| compound | symmetry | theory | energy of mixing from Sr2AsH and Ca2AsH in the P4/mmm structure [meV/atom] |
|---|---|---|---|
| Sr₃CaAs₂H₂ | Fmmm | GGA-PBE | 14.06 |